Simulation summary

bare Co(0001), ordered monolayer of the thiol C6H5F9S (R-SH → RS* + ½ H2, R = 1H,1H,2H,2H-perfluorohexyl), 3.81 molecules per nm², 2 per cell
functional: optB88-vdW on rev-vdW-DF2 geometries
remark: this kind of calculation missed its lab check; such changes were mostly too negative; noisy by about 0.05 eV
change in work function on coating: 0.39 eV

W2C (space group P-31m), Os migration by the vacancy mechanism, on W's site, paired with a vacancy of W
functional: r2SCAN meta-GGA
remark: not checked against measurements; activation energies built on it missed their lab check
migration barrier (along [001]): 2.93 eV
upper bound on the migration barrier (in all three dimensions): 3.15 eV
top of the highest hop in which the guest moves (above the lowest guest-vacancy pair): 2.57 eV

zinc-blende GeSi (space group F-43m), Ge-site O (O_Ge), charge state -1, 1 unpaired e⁻, O relaxed off-site like an interstitial next to a vacancy, ordered model, free-carrier scattering excluded
functional: r²SCAN + T-matrix and Boltzmann transport
remark: this method missed its lab check on dopants that give free carriers; leaves out scattering by the defect's spin or reorientation; the real, disordered material conducts heat much less well
lattice thermal conductivity at 300 K (1e17 defects/cm³): 127 W/(m K)
lattice thermal conductivity at 300 K (1e18 defects/cm³): 119 W/(m K)
lattice thermal conductivity at 300 K (1e19 defects/cm³): 81.9 W/(m K)
lattice thermal conductivity at 300 K (1e20 defects/cm³): 33.0 W/(m K)

lone Cr ad-atom on Pd(100)
functional: transition-state theory on RPBE with PBEsol's prefactor
remark: the same calculation in r2SCAN+rVV10 missed its lab check on barriers; the slab's magnetism may be an artefact; the prefactor is assumed, and may be tenfold off
rate per path of exchange with a surface atom (25 °C): 8e+06 s⁻¹
rate per path of exchange with a surface atom (100 °C): 1.1e+08 s⁻¹
rate per path of exchange with a surface atom (250 °C): 2.3e+09 s⁻¹
rate per path of exchange with a surface atom (400 °C): 1.3e+10 s⁻¹

ZrHfO4 (space group Pc), pair made of H in an interstitial position and Hf-site Ti (H_i–Ti_Hf), polar orthorhombic phase, Hf and Zr in alternate (001) planes, charge -3, C1 symmetry, local vibrational mode: the highest of 3
functional: r2SCAN meta-GGA
harmonic wavenumber: 1546 cm-1
harmonic wavenumber (D in place of the defect's H): 1104 cm-1

hydroxylated hexagonal La2O3(0001) with a surface OH concentration of 10.0 × 10¹⁴ cm⁻², Si atom (in Cl3Si; bonded to 3 Cl, and to O of the surface) of reacted SiCl4 (split into Cl3Si (on O) and Cl (on La)), areal coverage of 0.83 per square nanometer
functional: r²SCAN ΔSCF on r²SCAN+rVV10 geometries
remark: its lab check passed, but had no case like this; one of several forms of this termination; the surface is metastable, as it has a lower form; other products may be lower; a little less sure, as it converged slowly
core-level Si 2p3/2 binding energy (from the vacuum level of the adsorbate-free surface, calibrated to one measured line): 106.72 eV

α-cristobalite SiO2(101) with 4.9 single silanols per nm², reaction O-Mn(C5H5)* + H2O → O-Mn(OH)* + CpH (co-reactant's ligand exchange; following O-H* + MnCp2 → O-Mn(C5H5)* + CpH; the grafted Mn is bonded to one O and one OH of the surface), 1.63 nm² cell
functional: ωB97M-V//r²SCAN+rVV10
remark: not checked against measurements; the reference surface isn't in its lowest form; the reference surface relaxed to a lower form
adsorption energy before reaction (negative if bound): -0.75 eV
reaction energy (from the separated reactants to the separated products): 0.20 eV
reaction energy (from the separated reactants to the adsorbed products, before desorption): -0.52 eV
desorption energy of the gaseous product: 0.72 eV

adlayer of atomic H on Al-terminated D023-ZrAl3(110), supercell area of 1.47 nm²
functional: rev-vdW-DF2
work function (8.2 per nm²): 4.71 eV
mean Bader charge per adsorbate (8.2 per nm²): -0.76 e
work function (12.2 per nm²): 4.88 eV
mean Bader charge per adsorbate (12.2 per nm²): -0.76 e
work function (20.4 per nm²): 4.89 eV
mean Bader charge per adsorbate (20.4 per nm²): -0.76 e